crystal, symmetry, case, functional, result
monoclinic SrGa2BiAs, P21/m, start: HSE06, G₀W₀@HSE06 with spin-orbit coupling, margin of the class by G0W0 0.43 eV; inversion energy by G0W0 (negative if inverted) -0.43 eV; lasting inversion energy by G0W0 -0.43 eV
rhombohedral ZnInSbTe, R3m, start: r²SCAN, "G0W0's levels and their symmetry (from r²SCAN, with HSE06's spin-orbit coupling)", margin of the class by G0W0 0.36 eV; inversion energy by G0W0 (negative if inverted) -0.36 eV
rhombohedral BaIn2Bi2, R-3m, start: HSE06, G₀W₀@HSE06 with spin-orbit coupling, margin of the class by G0W0 0.70 eV
hexagonal GaSnSb, P63mc, start: HSE06, G₀W₀@HSE06 with spin-orbit coupling, margin of the class by G0W0 0.38 eV; inversion energy by G0W0 (negative if inverted) -0.38 eV; lasting inversion energy by G0W0 -0.38 eV
rhombohedral GaSn2Sb, R3m, start: HSE06, G₀W₀@HSE06 with spin-orbit coupling, margin of the class by G0W0 0.01 eV; inversion energy by G0W0 (negative if inverted) -0.01 eV; lasting inversion energy by G0W0 -0.01 eV
tetragonal Ag2HgGeTe4, I-4, start: HSE06, G₀W₀@HSE06 with spin-orbit coupling, margin of the class by G0W0 0.42 eV; inversion energy by G0W0 (negative if inverted) 0.42 eV
cubic Sn4TeS3, Pm-3m, start: HSE06, G₀W₀@HSE06 with spin-orbit coupling, margin of the class by G0W0 0.42 eV
hexagonal CaAuAs, P63/mmc, start: HSE06, G₀W₀@HSE06 with spin-orbit coupling, margin of the class by G0W0 1.04 eV